DFT-PBEsol gives ordered Sn₀.₅Ge₁.₅Pb₃ (No. 119) a formation energy of 0.3 eV per atom.

PET-OMat-S (machine-learned potential) gives Ti₆RuTe₂ (No. 189) (remark: without LO-TO splitting) a highest zone-center phonon of 288 cm⁻¹.

r2SCAN+D3(BJ) gives Ti₄Al (No. 87) a density of states within about 0.2 eV of the Fermi level of 1.202 states/eV per atom.

rVV10 predicts that TaSnSSe₃ (No. 156) (shear strain of +1.5% between the [11-20] and [1-100] directions) has a density of states within about 0.2 eV of the Fermi level of 0.417 states/eV per atom, an energy relative to the unstrained cell of 0.721 meV/atom and a shear stress of 0.626 GPa.

hybrid DFT (HSE06) gives WMnO₄ (No. 65) (remark: doubtful) a calculated band gap of 1.3 eV.

PET-OMat-S (machine-learned potential) gives La3AuGa2 (P4/mmm) (-0.75% biaxial strain in the (001) plane) a lowest optical phonon at the zone centre (negative if imaginary) of 48.47 cm⁻¹.

MS1 gives Sc₄As₃Te (No. 65) a calculated band gap of 0.0 eV.

DFT-PBEsol gives LuZrGe (P4/nmm) (on the lattice of ScZrGe) a resistivity times mean free path, ρλ (along c) of 23.70 10⁻¹⁶ Ω m².

WC predicts that Y₂BiTe (No. 166) has a density of states within about 0.2 eV of the Fermi level of 0.425 states/eV per atom and a mean Fermi velocity of 6.267 10⁵ m/s.

HSEsol predicts that AgCuMnSiTe₄ (No. 82) has a volume of 28 Å³ per atom.

SevenNet-0 (machine-learned potential) gives MnRh₂ (No. 12) (remark: not the ground state) a shear modulus (Hill average) of 43.63 GPa, a Young's modulus (Hill average) of 120.8 GPa, a Poisson's ratio (Hill average) of 0.384, a longitudinal speed of sound in a polycrystal of 4.713 km/s, a transverse speed of sound in a polycrystal of 2.043 km/s and an elastic Debye temperature of 286.4 K.

r2SCAN+rVV10 predicts that NiSiS₃ (No. 12) (remark: without LO-TO splitting) has a highest zone-center phonon of 591 cm⁻¹.